Computed values

low-density a-InGaZnO₄ (ρ = 5.24 g/cm³), 96 O atoms, quenched, defect-free, sample ID 4; r2SCAN with semicore states (remark: such values missed their lab check; a learned potential made the glass); average magnitude of the ¹⁷O quadrupole coupling constant C_Q over all O atoms 4.26 MHz; average magnitude of C_Q(¹⁷O) for the 69 O atoms bonded to 3 metals 4.96 MHz; average magnitude of C_Q(¹⁷O) for the 27 O atoms bonded to 4 metals 2.46 MHz